Sc6Sb5Se in C2/m, (010) surface, 18.3 Å film / DFT-PBEsol / work function 4.22 eV
tetragonal Ta₂Pd in P4/nmm, (100) facet, 8.2 Å thick layer / DFT-PBEsol / work function 4.06 eV
trigonal BaMoSbO₆ in P312, (112̄0) facet, 5.4 Å thick layer / DFT-PBEsol / work function 5.51 eV
ZrSnTe₄, nanosheet / HSE12s (remark: doubtful: this k-mesh is coarse for a metal) / work function 5.54 eV
trigonal ScZr₂N₃ in P3̄m1, (101̄0) facet, 11.1 Å thick layer / DFT-r2SCAN / work function 3.99 eV
tetragonal Al₄Si in I4/m, (110) facet, 13.2 Å thick layer / DFT (LDA) / work function 4.31 eV
monoclinic Au₄Ag₃Sn₂ in C2/m, (001) facet, 17.1 Å thick layer / DFT-PBEsol / work function 4.40 eV
monoclinic Sc₂CoSiGe in C2/m, (010) facet, 3.9 Å thick layer / DFT (LDA) / work function 4.05 eV
CrP2 in C2/m, (100) surface, 10.6 Å film / DFT-r2SCAN / work function 4.68 eV
RhCu5 in C2/m, (010) surface, 5.4 Å film / r2SCAN+SOC / work function 4.71 eV
tetragonal TiRhPtZn in I4̄m2, (100) facet, 8.0 Å thick layer / DFT-r2SCAN / work function 4.64 eV
Cu2P in Fm-3m, (111) surface, 9.4 Å film / DFT-r2SCAN / work function 4.61 eV
cubic TaFeRhZn in F4̄3m, (110) facet, 6.4 Å thick layer / DFT-r2SCAN / work function 4.77 eV
tetragonal FePt₂ in I4/mmm, (001) facet, 11.3 Å thick layer / HSE12s (remark: doubtful) / work function 5.27 eV
NiTeS2 in R-3m, (11-20) surface, 6.8 Å film / DFT (LDA) / work function 5.45 eV
orthorhombic PdAu₄Al in Amm2, (010) facet, 8.0 Å thick layer / DFT (LDA) / work function 5.05 eV